First-principles data

Formula, Symmetry, Theory, Remark, Enthalpy of mixing ΔH_mix from the I4/mmm end members Ti2V2Mn and Ti2Ta2Mn [meV atom⁻¹]
Ti4TaV3Mn2, Amm2, HSE12s, doubtful: the cell and its end members may not have kept one structure, 59.23